DFT results

| Formula | Space group | System | Theory | Remark | Result |
|---|---|---|---|---|---|
| AuPdZr4 | P4/mmm | - | PBEsol | without LO-TO splitting | maximum zone-center phonon frequency (no LO-TO splitting) 224 cm⁻¹ |
| CuMgP(11-20) | P6_3mc | 9.9-Å-thick slab | LDA | doubtful: the cells may differ in a second way, such as a distortion that only some of them made, so their differences needn't come from the stated change | electron affinity (EA) 3.68 eV |
| HPbOI | Pnma | antimony incorporated on the lead sublattice, 25% Sb-doped | RS-DDH | - | theoretical width of the largest electronic gap close to EF 1.504 eV; theoretical occupied-unoccupied gap 1.504 eV; total magnetic moment per cell 1 Bohr magnetons; max. atomic spin moment ms 0.185 Bohr magnetons |
| B2 ScPt | Pm-3m | (110) surface, 6.9 Å film | PET-OMAD-S (machine-learned potential) | - | surface energy γ 1.25 J/m^2 |